DFT results

Within PBEsol ΔSCF on r²SCAN geometries, a vacancy–H defect pair (Va_O–H_i) in cubic Sc2O3 in Ia-3, no. 206 (charge -1, atom: Sc with 1 H at 2.01 Å and 5 O at 2.08 to 2.23 Å, 2.0 Å from the defect) (remark: such values missed their lab check, which had only other elements) is found to have a Sc 2p XPS chemical shift vs. the equivalent site in the defect-free crystal of -1.69 eV and a ΔE_B(Sc 2p) relative to the perfect-crystal Sc site average of -1.71 eV.